Crystal  Space group  Functional  Result
cubic Be$_{3}$Mn$_{4}$Ge$_{3}$O$_{12}$S  P$\bar{4}$3n  r2SCAN+U  absolute value of the nuclear quadrupole coupling constant of sulfur 0.193 MHz; highest S NQR frequency 0.097 MHz
rhombohedral sodium metathioborate  R$\bar{3}$c  r2SCAN  absolute value of the nuclear quadrupole coupling constant of boron 2.33 MHz; highest B NQR frequency 1.20 MHz
tetragonal CrMn$_{2}$FeN  P4/mmm  r2SCAN  absolute value of the nuclear quadrupole coupling constant of nitrogen 0.993 MHz; highest N NQR frequency 0.745 MHz
orthorhombic Y$_{2}$GaAlGe  Pmmn  r2SCAN  absolute value of the nuclear quadrupole coupling constant of germanium 18.0 MHz; highest Ge NQR frequency 2.95 MHz